Simulation summary

1. gaseous SnOBr2, name: dibromooxotin: binary-encounter-Bethe (BEB) theory on Hartree-Fock orbitals with an ωB97M-V threshold (remark: not checked against measurements) k_ion (Maxwellian electrons, k_BT = 2 eV) 2.5e-16 m³/s, k_ion (Maxwellian electrons, k_BT = 3 eV) 2.4e-15 m³/s, k_ion (Maxwellian electrons, k_BT = 5 eV) 1.7e-14 m³/s, k_ion (Maxwellian electrons, k_BT = 10 eV) 8.8e-14 m³/s
2. La4MgIr in F-43m, geometry optimized at the r²SCAN level: r2SCAN areal ballistic conductance for transport normal to the (001) plane 0.170 ×10¹⁵ S/m², areal ballistic conductance for transport normal to the (110) plane 0.166 ×10¹⁵ S/m², areal ballistic conductance for transport normal to the (111) plane 0.168 ×10¹⁵ S/m²
3. amorphous InGaZnO4 of low density (4.75 g/cm³), In atom (neighbours O at 1.99, 2.03, 2.07 and 2.14 Å; nearest metal Ga at 2.89 Å), defect-free, quenched sample 7: LAK ΔSCF on r2SCAN geometries (remark: not checked against measurements; a learned potential made the glass) core-electron binding energy shift ΔCEBE of In 3d from the In mean in the defect-free film 0.37 eV
4. AlEt3 adsorbed on Ru(0001), with a full layer of H in fcc hollows, molecularly adsorbed at 0.99 per nm²: r2SCAN+rVV10 (remark: not checked against measurements; counts from the monomer, though the vapour can be largely dimers) adsorption energy (negative if bound) -0.87 eV
5. hydroxylated monoclinic ZrO2(-111), with 4.5 bridging OH per nm², reaction [C5H7O2]* + MoO2Cl2 → Cl* + [C5H7O2]MoO2Cl* at a full inhibitor layer of acetylacetone (enol) (bound by Hacac + OH* → C5H7O2* + H2O; 3.0 per nm²), less one molecule per cell,, 1.33 nm² cell: optB88-vdW//r2SCAN+rVV10 (remark: not checked against measurements; the reference layer relaxed to a lower form) transition-state energy relative to the separated reactants -0.28 eV, ΔE‡ (from the adsorbed state) 1.09 eV, adsorbed-product state energy with respect to the isolated reactants -0.61 eV
6. α-Ga2O3 in R-3c, Si incorporated on the Ga sublattice: HSE06 (remark: this method missed its lab check) upper limit of the stable charge-state range 1 e, lower limit of the stable charge states 0.00 e
7. gaseous B(SiH3)Cl2, name: dichloro(silyl)borane: ωB97M-V//ωB97X-D3(BJ) RMS radius of the vertically ionized orbital 2.0 Å
8. amorphous indium zinc oxide with an atomic In:Zn ratio of 5:1, O atom (bonded to 3 In at 1.99 to 2.08 Å), quenched structure 1, no defects: LAK on r2SCAN geometries (remark: such values missed their lab check; a learned potential made the glass) oxygen-17 quadrupolar coupling C_Q 4.72 MHz
9. polar orthorhombic (Pca21) HfO2 with La on 3.12% of the cation sites and Nb on 3.12% of the cation sites, stress-free, one quasi-random Hf30LaNbO64 cell, single domain, axis 1 the long one and 3 along the polarization as counted from fluorite: r2SCAN+rVV10 e33^clamped-ion 0.62 C/m², piezoelectric tensor component e33, internal-displacement contribution -2.13 C/m², elastic constant C33 without internal-strain relaxation 447 GPa
10. antipolar orthorhombic (Pbca) Hf0.5Zr0.5O2 doped with 3.12 cat.% Be, charge-compensated by oxygen vacancies on 1.56% of the O sites, cell and ions relaxed to zero stress, single Zr16Hf15BeO63 SQS cell: LDA (remark: not checked against measurements) shortest edge length of the pseudo-cubic unit cell 4.955 Å, intermediate pseudocubic lattice constant 5.026 Å, longest pseudocubic lattice parameter 5.200 Å
11. oxygen interstitial defect in amorphous In-Ga-Zn oxide of metal composition In:Ga:Zn = 3:1:1, at a site where it rests at charge 0 as a peroxide ion, with O bonded to Ga at 1.95 Å, Zn at 2.14 Å, In at 2.30 Å, and O bonded to Zn at 2.09 Å, In at 2.26 Å, In at 2.43 Å: HISS (remark: a learned potential made the glass; not checked against measurements, and a related check on crystals missed; a single hole may be bound too weakly; one site in one model; includes a lasting rearrangement of the glass) (−1/0) charge transition level below the CBM 0.96 eV, (−2/−1) charge transition level below the CBM 1.60 eV, (−1/0) charge transition level above the VBM 2.16 eV, (−2/−1) charge transition level above the VBM 1.52 eV
12. transfer of one iodine atom from adsorbed Al(N(CH3)2)I2 to the Al/Sc-terminated Al3Sc(111) surface leaving adsorbed Al(N(CH3)2)I: RPBE//rev-vdW-DF2 (remark: this method puts whole depositions too far uphill) reaction energy E_rxn, non-interacting separate adsorbates -0.25 eV
13. beta-Si3N4 in P63/m, P on Si's site next to interstitial O, charge 0, spin 1/2, about Cs symmetry, nucleus: Si with 4 N at 1.73 to 1.74 Å, 3.35 Å from the atom with the most spin, mean of 2 alike: r2SCAN on HSE06 geometries (remark: the isotropic part lacks core polarization) ²⁹Si isotropic hf coupling (A_xx + A_yy + A_zz)/3 2.98 MHz, silicon-29 dipolar hyperfine coupling constant (A∥ − A_iso)/2 -0.62 MHz
14. free pair of neutral lanthanum and thallium atoms, most stable electronic state found, E = 0 for the dissociated atoms: scalar-relativistic PBE0 (remark: not checked against measurements; lacks spin-orbit coupling, which matters here) two-body interaction energy at 2 Å separation 7.214 eV, two-body interaction energy at 2.2 Å separation 2.741 eV, two-body interaction energy at 2.4 Å separation 0.533 eV, two-body interaction energy at 2.6 Å separation -0.708 eV, two-body interaction energy at 2.8 Å separation -1.296 eV
15. gaseous (cyclopentadienyl)tris(dimethylamido)zirconium (ZrCp(NMe2)3), C atom (bonded to 3 H and N; one of 6 alike), isolated molecule: HSE06 ΔSCF on r2SCAN+rVV10 geometries (remark: its lab check passed, but lacked some of these elements) binding energy E_b of the carbon 1s level with respect to the vacuum level on a scale anchored to one measured peak 290.79 eV, ΔE_B(C 1s) relative to C bound to 4 H in CH4(g) -0.05 eV
16. glassy Y2Si2O7, reaction Y-O + H2O → Y-OH + H-O of one molecule with one Y-O bond, for one 2.31 Å bond chosen as representative, with 7 O around the Y under attack and 1 Si plus 2 Y around the leaving O, at 87° and 127° to the bond: transition-state theory on r2SCAN+rVV10 (remark: not checked against measurements; a learned potential made the glass; other bonds change too; the highest of 2 saddles; the H passes by way of another atom; includes the molecule's move from another atom, where it may react more easily; rough, as the saddle's unstable mode wasn't resolved; the attacked bond doesn't fully break; no tunnelling or back reaction) log10 of the pre-exponential factor in s⁻¹ at 25 °C, including the zero-point contribution 13.0, log10 of the pre-exponential factor in s⁻¹ at 400 °C, including the zero-point contribution 13.0, log10 of the pre-exponential factor in s⁻¹ at 900 °C, including the zero-point contribution 13.1
17. one Ag atom on free-standing graphene with a six-atom hole (one ring) whose 6 rim atoms each carry one H: RPBE on r2SCAN+rVV10 geometries (remark: not checked against measurements) energy barrier for passing through the monolayer from the landing site 1.42 eV
18. H diffusion toward the bulk at the Rh(100) surface, 1.7 H/nm², most stable site at depth ≤ 2.15 Å → most stable site at 2.15–4.3 Å depth: rev-vdW-DF2 overall activation barrier E_a (not ZPE-corrected) 0.38 eV, ZPE correction to E_a 0.07 eV, rate prefactor ν at 300 °C 6.5e+12 s⁻¹
19. amorphous In2O3, O atom (bonded to 4 In; 3.26 Å from the defect) (the higher in coupling of 2 such) at an O vacancy (charge +2; the missing O was bonded to 4 In; nearest metals In at 2.2 Å, In at 2.5 Å, In at 2.9 Å, In at 3.0 Å and In at 3.6 Å): r2SCAN (remark: such values missed their lab check; a learned potential made the glass) oxygen-17 quadrupolar coupling C_Q 3.16 MHz, electric-field-gradient (EFG) asymmetry η 0.84
20. an O vacancy near the interface of amorphous SiO2 on amorphous InGaZnO4 (model 2), 0.5 Å into the amorphous InGaZnO4 from interface 2: TASK (remark: one site in one model; shallow levels aren't counted; the defect moves or rebonds away from this site; a lower structure may be missing) thermodynamically stable charge state with E_F at the valence band maximum of amorphous InGaZnO4 2 e, thermodynamically stable charge state for E_F at the a-InGaZnO4 CBM 0.00 e
21. a free-standing (0001) film of 3 cation layers cut from wurtzite (P63mc) ZnO, 2×2 cell, with 1 × (O²⁻ added on the positive face and O²⁻ taken off on the negative face) per 36 Å² cell: one-shot HSE06 on r2SCAN+rVV10 orbitals and geometries (remark: not checked against measurements; the k-mesh can miss a band edge) surface ionization energy at the positive end of the polarization 6.95 eV, IE of the P⁻ face 7.10 eV, depth of the conduction band minimum below the vacuum level of the positive polar face 5.24 eV, E_ea (negatively polarised face) 5.39 eV, calculated VBM–CBM gap (counting any surface states) 1.71 eV
22. 4H-SiC, N incorporated on the C sublattice complexed with an O interstitial, 4H polytype, charge +1, on the C site with 4 Si at 1.88 to 1.90 Å, atom: O with 1 C at 1.42 Å and 1 Si at 1.59 Å, part of the defect: PBEsol ΔSCF on r2SCAN geometries (remark: such values missed their lab check) ΔE_B(O 1s) relative to O_C (q = +2) -1.27 eV
23. glassy SrTiO3, reaction Ti-O + H2O → Ti-OH + H-O of one molecule with one Ti-O bond, one site chosen for a low-lying TS, bond length 1.76 Å, attacked Ti neighbors: 5 O, leaving O neighbors: 1 Ti + 2 Sr, angles to the bond: 96°, 141°: transition-state theory on r2SCAN+rVV10 (remark: not checked against measurements; a learned potential made the glass; other bonds change too; may be several orders of magnitude too high; the search is unsure in glasses with a metal; the attacked bond doesn't fully break; no tunnelling or back reaction) log10 per-bond rate (s⁻¹, equilibrated with 1 bar of gas, 25 °C) 12.1
24. gaseous GeCl2(NEt2), name: dichloro(diethylamido)germanium: ωB97M-V//ωB97X-D3(BJ) N-centred 2p character of the orbital holding the additional electron in the structurally relaxed anion 70 %, C-centred 2p character of the orbital holding the additional electron in the structurally relaxed anion 9 %, H-centred 1s character of the orbital holding the additional electron in the structurally relaxed anion 7 %, Cl-centred 3p character of the orbital holding the additional electron in the structurally relaxed anion 7 %, RMS radius of the excess-electron orbital in the relaxed anion 1.7 Å
25. the first transition state in the aqueous oxidation of the Si-Si bond of Si(SiH3)2F-SiH3 (a cluster model of silicon) by H2O2, 3 further explicit waters, etchant at 1 mol/L, multistep oxidation; at this point: Si-O forms and H transfer: B3LYP-D4/C-PCM Si(central)–Si(leaving) bond length 2.358 Å, absolute value of the imaginary frequency 378 1/cm, length of the forming Si–O bond 2.018 Å, entering group–reaction centre–leaving group angle 85 deg
26. zinc-blende InAs, Sb incorporated on the As sublattice, uncharged defects, concentration 1×10^20 cm^-3: r2SCAN + T-matrix and Boltzmann transport (remark: this method missed its lab check; the host's gap nearly or wholly closes in this functional) κ_lat at 300 K with the defects modeled as pure mass disorder 21.8 W m⁻¹ K⁻¹, LTC at 300 K with the defect modelled solely by changes in interatomic force constants 22.3 W m⁻¹ K⁻¹
27. gas-phase reaction Mg(OiPr)2 + NH3 → Mg(NH2)(OiPr) + iPrOH: transition-state theory on CCSD(T)//PBE0-D3(BJ) (remark: not checked against measurements; the saddle lies below the separated products; the reactants first form a complex; the barrier from the reactants' complex may be much higher) common logarithm of the pseudo-unimolecular rate constant in s⁻¹ at 200 °C with the co-reactant at 100 Pa 2.0, common logarithm of the pseudo-unimolecular rate constant in s⁻¹ at 300 °C with the co-reactant at 100 Pa 3.3, common logarithm of the pseudo-unimolecular rate constant in s⁻¹ at 400 °C with the co-reactant at 100 Pa 4.1
28. gaseous SnHEt3, name: triethylhydridotin: ωB97M-V//ωB97X-D3(BJ) (remark: not checked against measurements; the ion is at best metastable) adiabatic electron affinity -0.69 eV, vertical detachment energy (VDE) of the anion 0.74 eV
29. a-InGaZnO (In:Ga:Zn = 1:3:2), In atom (neighbours O at 2.00, 2.05, 2.06 and 2.07 Å; nearest metal Zn at 2.79 Å; 4.63 Å from the defect) at an O vacancy (charge +1; the missing O was bonded to 2 In and 2 Zn; nearest metals In at 2.0 Å, Zn at 2.1 Å, Zn at 2.3 Å, In at 2.8 Å and Zn at 3.2 Å): LAK on r2SCAN geometries (remark: a learned potential made the glass; this form is never the stable one in HSE06) s-channel spin population in the atom's projector augmented-wave sphere 0.001 electrons, n_p↑ − n_p↓ within the atomic PAW sphere 0.001 electrons, d-projected spin population within the atomic PAW sphere 0.000 electrons
30. Si(001)-(2×1):H surface, apart from the reacting sites, reaction Si4H10(g) → Si2H5* + Si2H5* (dissociative adsorption) at the two atoms of one dimer (bare Si and bare Si), 2.36 nm² surface cell: HSE06-D3(BJ)//r2SCAN+rVV10 (remark: r2SCAN+rVV10 missed its lab check on barriers; a lower path may exist) transition-state energy relative to the adsorbed state 1.07 eV, transition-state energy relative to the separated reactants -0.03 eV, reverse barrier 3.13 eV, overall energy barrier (largest rise from any state to a later one) 1.07 eV
31. reaction HCl* + O* → OH* + Cl* on Ni/Si-terminated NiSi(111): harmonic transition-state theory on RPBE//rev-vdW-DF2 base-10 logarithm of the per-site forward rate constant in s⁻¹ at 200 °C and unit coverages 10.2, base-10 logarithm of the per-site forward rate constant in s⁻¹ at 300 °C and unit coverages 10.3, base-10 logarithm of the per-site forward rate constant in s⁻¹ at 400 °C and unit coverages 10.5, lg(k_rev/s⁻¹) at 300 °C, site-normalised, unit coverages -1.5
32. removal of OH from gaseous MoCl(OH) to leave MoCl: PBE0-D3(BJ)//ωB97X-D3(BJ) (remark: not checked against measurements) BDE at 0 K 3.93 eV